Calculated properties

W(110) (clean surface), MoCl5 adsorbed on a full inhibitor layer of 1,2-ethanedithiol (bound by ethanedithiol → C2H4* + 2 S* + H2; 2.0 per nm²), less one molecule per cell,, lateral cell area: 1.48 nm² by transition-state theory on rev-vdW-DF2//r²SCAN+rVV10 (remark: not checked against measurements; the inhibitors move aside, over an unknown barrier; with estimated vibrations) => k_B T² d ln k_des/dT for molecular desorption at 400 °C 4.99 eV, log10 k_des (k_des in s⁻¹) for desorption of the intact molecule at 250 °C -29.5, log10 k_des (k_des in s⁻¹) for desorption of the intact molecule at 400 °C -18.7, log10 k_des (k_des in s⁻¹) for desorption of the intact molecule at 550 °C -11.9
Cu(111) (clean surface), HfI4 adsorbed on a full inhibitor layer of ethanol (bound by EtOH → C2H5O* + ½ H2; 4.7 per nm²), less one molecule per cell,, lateral cell area: 1.48 nm² by transition-state theory on optB88-vdW//r²SCAN+rVV10 (remark: not checked against measurements; the inhibitors move aside, over an unknown barrier; with estimated vibrations) => k_B T² d ln k_des/dT for molecular desorption at 250 °C 3.15 eV, log10 k_des (k_des in s⁻¹) for desorption of the intact molecule at 150 °C -19.4, log10 k_des (k_des in s⁻¹) for desorption of the intact molecule at 250 °C -12.2, log10 k_des (k_des in s⁻¹) for desorption of the intact molecule at 350 °C -7.3
chlorinated monoclinic HfO2(-111), with 2.3 terminal Cl and 6.9 bridging Cl per nm², butanethiol adsorbed, 1.31 nm² cell by transition-state theory on ωB97M-V//r²SCAN+rVV10 (remark: not checked against measurements; includes the strain of a crowded layer) => k_B T² d ln k_des/dT for molecular desorption at 250 °C 0.49 eV, log10 k_des (k_des in s⁻¹) for desorption of the intact molecule at 150 °C 11.1, log10 k_des (k_des in s⁻¹) for desorption of the intact molecule at 250 °C 12.2, log10 k_des (k_des in s⁻¹) for desorption of the intact molecule at 350 °C 12.9
Ru(0001) (clean surface), RuO4 adsorbed on a full inhibitor layer of pyridine (bound by pyridine → pyridine*; 2.5 per nm²), lateral cell area: 1.57 nm² by transition-state theory on rev-vdW-DF2//r²SCAN+rVV10 (remark: not checked against measurements; with estimated vibrations) => k_B T² d ln k_des/dT for molecular desorption at 250 °C 2.31 eV, log10 k_des (k_des in s⁻¹) for desorption of the intact molecule at 150 °C -9.8, log10 k_des (k_des in s⁻¹) for desorption of the intact molecule at 250 °C -4.5, log10 k_des (k_des in s⁻¹) for desorption of the intact molecule at 350 °C -0.9
Pt(111) (clean surface), HfCl4 adsorbed on a full inhibitor layer of ethanol (bound by EtOH → C2H5O* + ½ H2; 4.2 per nm²), less one molecule per cell,, lateral cell area: 1.67 nm² by transition-state theory on rev-vdW-DF2//r²SCAN+rVV10 (remark: not checked against measurements; with estimated vibrations) => k_B T² d ln k_des/dT for molecular desorption at 250 °C 1.37 eV, log10 k_des (k_des in s⁻¹) for desorption of the intact molecule at 150 °C 0.8, log10 k_des (k_des in s⁻¹) for desorption of the intact molecule at 250 °C 4.0, log10 k_des (k_des in s⁻¹) for desorption of the intact molecule at 350 °C 6.1
amorphous SiO₂ surface with an OH density of 4.1 nm⁻², bis(cyclopentadienyl)ruthenium adsorbed on a full inhibitor layer of butylphosphonic acid (bound by BuPO3H2 + OH* → PC4H10O3* + H2O; 3.4 per nm²), less one molecule per cell,, lateral cell area: 1.45 nm² by transition-state theory on r²SCAN+rVV10 (remark: not checked against measurements; one patch of a glass that a learned potential made; the slab has a lower form; with estimated vibrations) => k_B T² d ln k_des/dT for molecular desorption at 250 °C 0.79 eV, log10 of the frequency factor for molecular desorption in s⁻¹ at 250 °C 16.3, log10 k_des (k_des in s⁻¹) for desorption of the intact molecule at 150 °C 6.8, log10 k_des (k_des in s⁻¹) for desorption of the intact molecule at 250 °C 8.7, log10 k_des (k_des in s⁻¹) for desorption of the intact molecule at 350 °C 9.9
β-Si3N4(0001) with 6.0 OH and 6.0 NH per nm², dicarbonyl(cyclopentadienyl)(ethyl)ruthenium adsorbed, 1.50 nm² cell by transition-state theory on ωB97M-V//r²SCAN+rVV10 (remark: not checked against measurements; the slab has a lower form) => k_B T² d ln k_des/dT for molecular desorption at 250 °C 0.64 eV, log10 k_des (k_des in s⁻¹) for desorption of the intact molecule at 150 °C 9.9, log10 k_des (k_des in s⁻¹) for desorption of the intact molecule at 250 °C 11.4, log10 k_des (k_des in s⁻¹) for desorption of the intact molecule at 350 °C 12.4, log10 k_des (k_des in s⁻¹) for desorption of the intact molecule at 450 °C 13.1
amorphous Ta2O5 with 4.7 OH per nm², H2O adsorbed on a full inhibitor layer of acetic acid (bound by AcOH + OH* → C2H3O2* + H2O; 3.9 per nm²), 1.27 nm² cell by transition-state theory on r²SCAN+rVV10 (remark: this method missed its lab check on layers' densities and losses; includes a rearrangement of the surface; one patch of a glass that a learned potential made; the reference surface relaxed to a lower form; the slab has a lower form) => k_B T² d ln k_des/dT for molecular desorption at 250 °C 1.03 eV, log10 of the frequency factor for molecular desorption in s⁻¹ at 250 °C 17.3, log10 k_des (k_des in s⁻¹) for desorption of the intact molecule at 150 °C 5.0, log10 k_des (k_des in s⁻¹) for desorption of the intact molecule at 250 °C 7.4, log10 k_des (k_des in s⁻¹) for desorption of the intact molecule at 350 °C 9.0, log10 k_des (k_des in s⁻¹) for desorption of the intact molecule at 450 °C 10.1
bare Mo(110), tricarbonyl(cycloheptatriene)molybdenum adsorbed on a full inhibitor layer of acetylacetone (enol) (bound by Hacac → C5H7O2* + ½ H2; 3.3 per nm²), less one molecule per cell,, 1.54 nm² cell by transition-state theory on rev-vdW-DF2//r²SCAN+rVV10 (remark: not checked against measurements; with estimated vibrations) => k_B T² d ln k_des/dT for molecular desorption at 250 °C 1.26 eV, log10 k_des (k_des in s⁻¹) for desorption of the intact molecule at 150 °C 5.7, log10 k_des (k_des in s⁻¹) for desorption of the intact molecule at 250 °C 8.6, log10 k_des (k_des in s⁻¹) for desorption of the intact molecule at 350 °C 10.6
bare TiN(100), RuO4 adsorbed on a full inhibitor layer of trimethoxy(propyl)silane (bound by Si(nPr)(OMe)3 → SiC5H13O2* + CH3O*; 1.7 per nm²), 1.78 nm² cell by transition-state theory on r²SCAN+rVV10 (remark: not checked against measurements; with estimated vibrations) => k_B T² d ln k_des/dT for molecular desorption at 250 °C 3.88 eV, log10 of the frequency factor for molecular desorption in s⁻¹ at 250 °C 17.8, log10 k_des (k_des in s⁻¹) for desorption of the intact molecule at 150 °C -28.5, log10 k_des (k_des in s⁻¹) for desorption of the intact molecule at 250 °C -19.6, log10 k_des (k_des in s⁻¹) for desorption of the intact molecule at 350 °C -13.6
amorphous Al₂O₃ surface with an OH density of 7.2 nm⁻², Mo(CO)6 adsorbed on a full inhibitor layer of butylphosphonic acid (bound by BuPO3H2 + OH* → PC4H10O3* + H2O; 5.4 per nm²), lateral cell area: 1.11 nm² by transition-state theory on r²SCAN+rVV10 (remark: not checked against measurements; one patch of a glass that a learned potential made; the reference layer relaxed to a lower form; the slab has a lower form; with estimated vibrations) => k_B T² d ln k_des/dT for molecular desorption at 250 °C 0.36 eV, log10 of the frequency factor for molecular desorption in s⁻¹ at 250 °C 16.4, log10 k_des (k_des in s⁻¹) for desorption of the intact molecule at 150 °C 12.1, log10 k_des (k_des in s⁻¹) for desorption of the intact molecule at 250 °C 13.0